Simulation summary

DFT-r2SCAN predicts that YRuGa$_{2}$ (P2$_{1}$/m) has a ⟨ε$_{2}$^inter⟩ (800–2500 nm) of 33.